Computed values

21R-silicon carbide in R3m, Ni atom occupying a Si lattice site (Ni_Si), lattice site 3a (0 0 0.24), growth environment most favourable for its incorporation by r2SCAN with HSE06 band edges => defect formation energy with EF halfway between the VBM and CBM 4.05 eV